{"formula": "columbite-type cadmium metaniobate", "xc": "r²SCAN+rVV10", "bulk modulus [GPa]": 147}
{"formula": "Mn4RuGe3", "sg": "P-31m", "xc": "r2SCAN", "magnetic moment [μB/atom]": 1.8}